Calculated properties

Sr2TiMoO6 (space group Fm-3m) was studied in r²SCAN, where its compression modulus equals 193 GPa. Ir2Tl5 (space group C2/c, #15) was studied in GGA-PBEsol, where its compression modulus equals 73 GPa.